Calculated properties

PdPtSb [F-43m] by rSCAN → average DOS within approximately ±0.2 eV of the Fermi level 0.564 states/eV per atom, avg. Fermi velocity v_F 7.617 10⁵ m/s
YGaH6 [No. 166], -1% biaxial strain in the (0001) plane by LAK → average DOS within approximately ±0.2 eV of the Fermi level 0.056 states/eV per atom
ZrZn2Ga [Fm-3m] by WC → average DOS within approximately ±0.2 eV of the Fermi level 0.583 states/eV per atom, avg. Fermi velocity v_F 6.250 10⁵ m/s
Sc2TiPt3 [No. 71] by AM05 → average DOS within approximately ±0.2 eV of the Fermi level 0.556 states/eV per atom
Pt3Ag [No. 139] by WC → average DOS within approximately ±0.2 eV of the Fermi level 1.313 states/eV per atom, avg. Fermi velocity v_F 2.771 10⁵ m/s
zinc-blende copper monoxide by HISS → average DOS within approximately ±0.2 eV of the Fermi level 0.811 states/eV per atom, avg. Fermi velocity v_F 4.074 10⁵ m/s
AuIn2 [Fm-3m] by r²SCAN+SOC → average DOS within approximately ±0.2 eV of the Fermi level 0.327 states/eV per atom, avg. Fermi velocity v_F 11.52 10⁵ m/s
TaNbFe [Imma] by AM05 → average DOS within approximately ±0.2 eV of the Fermi level 1.079 states/eV per atom
CuAu2AgIn [No. 156] by rev-vdW-DF2 → average DOS within approximately ±0.2 eV of the Fermi level 0.296 states/eV per atom
Hf2TiRh [No. 123], on the lattice of Hf2MnRh by PBEsol → average DOS within approximately ±0.2 eV of the Fermi level 1.173 states/eV per atom, avg. Fermi velocity v_F 3.119 10⁵ m/s
HfSeTe [P3m1] by optB88-vdW → average DOS within approximately ±0.2 eV of the Fermi level 0.197 states/eV per atom
Gd2B [R-3m] by optB86b-vdW+U+SOC → average DOS within approximately ±0.2 eV of the Fermi level 1.371 states/eV per atom, largest local magnetic moment (spin contribution) 7.033 Bohr magnetons, largest single-atom μ_orb (magnitude) 0.013 Bohr magnetons
Cd4SnTe5 [No. 139], on the lattice of Ca4SnTe5 by HSE06 → average DOS within approximately ±0.2 eV of the Fermi level 0.209 states/eV per atom
PtLi2Cu4 [No. 139] by r²SCAN → average DOS within approximately ±0.2 eV of the Fermi level 0.257 states/eV per atom
Ca2Si3 [Immm] by PBEsol → average DOS within approximately ±0.2 eV of the Fermi level 0.469 states/eV per atom, orientationally averaged unscreened plasma frequency 5.828 eV, bulk resistivity × MFP, directional mean 11.27 10⁻¹⁶ Ω m²
HfZrTa2Ge2 [No. 107] by mBEEF → average DOS within approximately ±0.2 eV of the Fermi level 0.443 states/eV per atom
Mg2NbPd3 [No. 123], +2% biaxial strain in the (100) plane, other dimensions held by r²SCAN+rVV10 → average DOS within approximately ±0.2 eV of the Fermi level 0.417 states/eV per atom
CaYSe2 [No. 166] by HSE06 → average DOS within approximately ±0.2 eV of the Fermi level 0.320 states/eV per atom, avg. Fermi velocity v_F 7.164 10⁵ m/s
Co2RuSi2 [No. 139] by optB88-vdW → average DOS within approximately ±0.2 eV of the Fermi level 1.259 states/eV per atom
NbReSeTe3 [No. 156] by vdW-DF-C09 → average DOS within approximately ±0.2 eV of the Fermi level 0.811 states/eV per atom
Ga2GeS [No. 166] by PBEsol → average DOS within approximately ±0.2 eV of the Fermi level 0.388 states/eV per atom, avg. Fermi velocity v_F 9.464 10⁵ m/s
ordered Sr0.5Ca0.5N2 [No. 5], +2% uniaxial strain along [010] by HSE03 → average DOS within approximately ±0.2 eV of the Fermi level 0.406 states/eV per atom, strain-induced change in total energy 0.972 meV per atom, uniaxial stress (tension positive) 1.099 GPa
strontium disilicide [No. 186], on the lattice of BaSi2 by r²SCAN → average DOS within approximately ±0.2 eV of the Fermi level 0.128 states/eV per atom, bulk resistivity × MFP, directional mean 97.91 10⁻¹⁶ Ω m², product of resistivity and electron mean free path in the ab plane 97.06 10⁻¹⁶ Ω m²
Mg3Ga [No. 221] by rMS-RPBEl → average DOS within approximately ±0.2 eV of the Fermi level 0.390 states/eV per atom, avg. Fermi velocity v_F 10.40 10⁵ m/s
ordered Sr1.5Ca0.5Mg [No. 123], on the lattice of Ba3CaMg2 by PBEsol → average DOS within approximately ±0.2 eV of the Fermi level 1.022 states/eV per atom, orientationally averaged unscreened plasma frequency 3.352 eV, free-carrier plasma energy in the ab plane 3.528 eV, bulk resistivity × MFP, directional mean 19.56 10⁻¹⁶ Ω m², product of resistivity and electron mean free path in the ab plane 18.20 10⁻¹⁶ Ω m², ρλ along the c-axis 22.99 10⁻¹⁶ Ω m²
Rh2ZnIn [No. 123] by r²SCAN+D3(BJ) → average DOS within approximately ±0.2 eV of the Fermi level 0.306 states/eV per atom, avg. Fermi velocity v_F 6.467 10⁵ m/s
TaNb3PN3 [No. 8] by r²SCAN+SOC → average DOS within approximately ±0.2 eV of the Fermi level 0.046 states/eV per atom
YAuZnAl2 [No. 107] by N12 → average DOS within approximately ±0.2 eV of the Fermi level 0.414 states/eV per atom
Ti6Al2As [No. 189] by HSE12s → average DOS within approximately ±0.2 eV of the Fermi level 0.522 states/eV per atom
CuP [No. 63], on the lattice of RuP by HSE12s+SOC → average DOS within approximately ±0.2 eV of the Fermi level 0.322 states/eV per atom
LaCuBN [No. 129] by PBEsol → average DOS within approximately ±0.2 eV of the Fermi level 0.446 states/eV per atom, Hill shear modulus 69.23 GPa, aggregate Young's modulus Y (VRH) 179.3 GPa, elastic constant C11 210.6 GPa, elastic constant C12 130.5 GPa, elastic constant C13 99.90 GPa
Ba2In3Ge [R-3m] by SCAN+rVV10 → average DOS within approximately ±0.2 eV of the Fermi level 0.428 states/eV per atom